DFT results

* La₂BiN in P4/nmm: r²SCAN highest zone-centre line's slope with pressure 4.82 cm⁻¹ per GPa, highest zone-centre line's Grüneisen parameter 0.60, highest Raman-active line's slope with pressure 4.82 cm⁻¹ per GPa, least Grüneisen parameter of a zone-centre line above 50 cm⁻¹ -2.28, bulk modulus under hydrostatic pressure 59 GPa, highest vibration at Γ, without the longitudinal shift 474 cm⁻¹